Computed values

- SrCaLa2Ag2S6 (space group Pm): PBEsol formation energy -1.65 eV per atom
- Pd₃WSSe₄ (space group #156): r2SCAN+rVV10 density of states within about 0.2 eV of the Fermi level 0.529 states/eV per atom